Computed values

HSE06-D3(BJ) on r2SCAN+rVV10 geometries run on vertical heterostructure of one PtSe2 monolayer on one polar α-In2Se3-type In2Te3 monolayer, 2×2 PtSe2 on the tetrahedral side of a √3×√3 polar layer strained to match, 30° twist, P toward PtSe2 (remark: not checked against measurements) finished: electrostatic potential step (vacuum above minus below) = 0.939 V
LDA run on monolayer In2SeTe2 in the α-In2Se3 structure with atomic sequence Se–In–Te–In–Te from bottom to top, reversed form (fourfold metal above) on the polar form's lattice, polar form being the one with its fourfold metal below (remark: not checked against measurements) finished: electrostatic potential step (vacuum above minus below) = 1.262 V
HSE06-D3(BJ) on r2SCAN+rVV10 geometries run on ZrS2 monolayer on a polar CuGaP2Se6 monolayer, cells: √3×√3 on 1×1, rotation: 30°, strained to fit: polar layer, its dipole: away from ZrS2, its contact side: without Cu (remark: not checked against measurements) finished: electrostatic potential step (vacuum above minus below) = -0.396 V
HSE06 on r2SCAN+rVV10 geometries run on monolayer AgAlP2Se6 in the CuInP2S6 structure, upward dipole, relaxed starting from a polar structure (remark: not checked against measurements; it has no polar well) finished: electrostatic potential step (vacuum above minus below) = 0.001 V